First-principles data

According to r2SCAN+rVV10, GeSbBr₈ (P1̄) has a theoretical density of 3.97 g/cc, an energy relative to the most stable decomposition products of 28 meV atom⁻¹ and an atomization energy per atom of 2.44 eV atom⁻¹. According to r2SCAN+rVV10, layered monoclinic germanium disulfide (no spin) has a theoretical density of 2.93 g/cc and an atomization energy per atom of 3.80 eV atom⁻¹. Experimentally, GeS2 (phase not stated) has a cohesive energy of 3.63 eV per atom (heats of formation). Experimentally, GeS2 (α (high-temperature form), P21/c) has a density of 2.935 g/cm³. According to r2SCAN+rVV10, LaGeNbSe₅ (P1̄) has a theoretical density of 5.62 g/cc, an energy relative to the most stable decomposition products of 77 meV atom⁻¹, an atomization energy per atom of 4.71 eV atom⁻¹ and an electronic density of states at the Fermi level N(EF) of 0.13 per eV per atom. According to r2SCAN+rVV10, Al2MoTe4 (C2/m) has a theoretical density of 4.97 g/cc, an energy relative to the most stable decomposition products of 88 meV atom⁻¹, an atomization energy per atom of 3.72 eV atom⁻¹ and an electronic density of states at the Fermi level N(EF) of 0.15 per eV per atom. At the r2SCAN level, TiWC2 (P63/mmc) shows a theoretical density of 10.44 g/cc, an energy relative to the most stable decomposition products of -4 meV atom⁻¹, an atomization energy per atom of 7.58 eV atom⁻¹ and an electronic density of states at the Fermi level N(EF) of 0.11 per eV per atom. At the r2SCAN level, Sc₃N (P3̄m1) shows a theoretical density of 3.44 g/cc, an energy relative to the most stable decomposition products of 24 meV atom⁻¹, an atomization energy per atom of 5.29 eV atom⁻¹ and an electronic density of states at the Fermi level N(EF) of 0.46 per eV per atom. At the r2SCAN level, FeIrO3 (P63/mmc) shows a theoretical density of 9.00 g/cc, an energy relative to the most stable decomposition products of 168 meV atom⁻¹ and an atomization energy per atom of 5.16 eV atom⁻¹. According to r2SCAN+rVV10, Hg₃Se₂ (R3̄m) has a theoretical density of 9.80 g/cc, an energy relative to the most stable decomposition products of 91 meV atom⁻¹, an atomization energy per atom of 1.62 eV atom⁻¹ and an electronic density of states at the Fermi level N(EF) of 0.23 per eV per atom. According to r2SCAN, NbLa₂O₅ (P4₂/m) has a theoretical density of 5.98 g/cc, an energy relative to the most stable decomposition products of 53 meV atom⁻¹ and an atomization energy per atom of 6.98 eV atom⁻¹. According to r2SCAN, NbCu₃BaO₅ (P1̄) has a theoretical density of 5.97 g/cc, an energy relative to the most stable decomposition products of 137 meV atom⁻¹ and an atomization energy per atom of 5.28 eV atom⁻¹. According to r2SCAN, SnCr (R3) has a theoretical density of 7.19 g/cc, an energy relative to the most stable decomposition products of 193 meV atom⁻¹, an atomization energy per atom of 3.18 eV atom⁻¹ and an electronic density of states at the Fermi level N(EF) of 0.50 per eV per atom. According to r2SCAN+U, TiTbLa₂O₆ (Pmn2₁) has a theoretical density of 6.88 g/cc and an energy relative to the most stable decomposition products of 36 meV atom⁻¹. At the r2SCAN level, VZr₂Si (C2/m) shows a theoretical density of 5.98 g/cc, an energy relative to the most stable decomposition products of 42 meV atom⁻¹, an atomization energy per atom of 5.76 eV atom⁻¹ and an electronic density of states at the Fermi level N(EF) of 0.59 per eV per atom. At the r2SCAN+U level, Cu₂NaO₂ (Pnma) shows a theoretical density of 5.12 g/cc and an energy relative to the most stable decomposition products of -38 meV atom⁻¹. At the r2SCAN level, InAuZr (F4̄3m) shows a theoretical density of 9.90 g/cc, an energy relative to the most stable decomposition products of -75 meV atom⁻¹ and an atomization energy per atom of 4.45 eV atom⁻¹. At the r2SCAN+rVV10 level, Ni3AgAs3 (R-3m) shows a theoretical density of 8.06 g/cc, an energy relative to the most stable decomposition products of 273 meV atom⁻¹, an atomization energy per atom of 3.87 eV atom⁻¹ and an electronic density of states at the Fermi level N(EF) of 0.44 per eV per atom. According to r2SCAN, MgGa2TiO6 (P2/c) has a theoretical density of 4.92 g/cc, an energy relative to the most stable decomposition products of 24 meV atom⁻¹ and an atomization energy per atom of 5.56 eV atom⁻¹. At the r2SCAN level, GaBa₂Se₃ (C2/c) shows a theoretical density of 4.93 g/cc, an energy relative to the most stable decomposition products of 43 meV atom⁻¹ and an atomization energy per atom of 4.20 eV atom⁻¹. According to r2SCAN+rVV10, Mo₄Te₃ (Pmm2) has a theoretical density of 8.19 g/cc, an energy relative to the most stable decomposition products of 133 meV atom⁻¹, an atomization energy per atom of 4.59 eV atom⁻¹ and an electronic density of states at the Fermi level N(EF) of 0.29 per eV per atom. According to r2SCAN+rVV10, Mo₅Ti₃Y₂O₂₄ (P1) has a theoretical density of 4.46 g/cc and an atomization energy per atom of 6.27 eV atom⁻¹. According to r2SCAN+U, InNiBaO₄ (P3) has a theoretical density of 6.86 g/cc, an energy relative to the most stable decomposition products of 90 meV atom⁻¹ and an electronic density of states at the Fermi level N(EF) of 0.12 per eV per atom. According to r2SCAN, HfMg₃O₅ (Pc) has a theoretical density of 5.81 g/cc, an energy relative to the most stable decomposition products of 37 meV atom⁻¹ and an atomization energy per atom of 6.07 eV atom⁻¹. At the r2SCAN level, RuCo₃Sc₂ (R3̄m) (no spin) shows a theoretical density of 7.37 g/cc, an atomization energy per atom of 4.95 eV atom⁻¹ and an electronic density of states at the Fermi level N(EF) of 1.166 per eV per atom. At the r2SCAN level, MnVTiC (I4mm) shows a theoretical density of 5.82 g/cc, an energy relative to the most stable decomposition products of 79 meV atom⁻¹, an atomization energy per atom of 5.57 eV atom⁻¹ and an electronic density of states at the Fermi level N(EF) of 0.25 per eV per atom. According to r2SCAN, RuGaO₄ (I4̄m2) has a theoretical density of 5.62 g/cc, an energy relative to the most stable decomposition products of 92 meV atom⁻¹ and an atomization energy per atom of 4.80 eV atom⁻¹. At the r2SCAN level, Ti₂CaTe₅ (Cmcm) shows a theoretical density of 5.54 g/cc, an energy relative to the most stable decomposition products of 103 meV atom⁻¹, an atomization energy per atom of 3.85 eV atom⁻¹ and an electronic density of states at the Fermi level N(EF) of 0.13 per eV per atom. At the r2SCAN level, W3O5 (Pnma) shows a theoretical density of 10.20 g/cc, an energy relative to the most stable decomposition products of 91 meV atom⁻¹ and an atomization energy per atom of 6.64 eV atom⁻¹. At the r2SCAN level, Ga₃InO₆ (P3̄m1) shows a theoretical density of 6.43 g/cc, an energy relative to the most stable decomposition products of 61 meV atom⁻¹ and an atomization energy per atom of 4.76 eV atom⁻¹. According to r2SCAN, LiCo2Rh (P3m1) has a theoretical density of 7.70 g/cc, an energy relative to the most stable decomposition products of 163 meV atom⁻¹, an atomization energy per atom of 4.04 eV atom⁻¹ and an electronic density of states at the Fermi level N(EF) of 0.76 per eV per atom. At the r2SCAN+rVV10 level, Cu₂BaS₂ (P3̄m1) shows a theoretical density of 5.52 g/cc, an energy relative to the most stable decomposition products of 90 meV atom⁻¹ and an atomization energy per atom of 4.38 eV atom⁻¹. According to r2SCAN+rVV10, HfAl₂Se₅ (P2₁/m) has a theoretical density of 5.43 g/cc, an energy relative to the most stable decomposition products of 24 meV atom⁻¹ and an atomization energy per atom of 4.64 eV atom⁻¹. According to r2SCAN, Mo₂BaO₆ (P4/mmm) has a theoretical density of 5.85 g/cc, an energy relative to the most stable decomposition products of 101 meV atom⁻¹, an atomization energy per atom of 5.81 eV atom⁻¹ and an electronic density of states at the Fermi level N(EF) of 0.24 per eV per atom.